{"formula": "dried amorphous SiO2, with strained, exposed Si and 1.4 free OH per nm²", "case": "C atom (bonded to 3 H and C) of intact adsorbed butanal, coverage 0.69 per nm²", "xc": "PBEsol ΔSCF on r²SCAN+rVV10 geometries", "remark": "not checked against measurements; one small patch, and a learned potential made the glass; the surface is metastable, as it has a lower form; at best metastable, as a reacted form is lower", "core-level C 1s binding-energy shift (relative to C bonded to 3 H and C in gaseous butanal) [eV]": 0.30}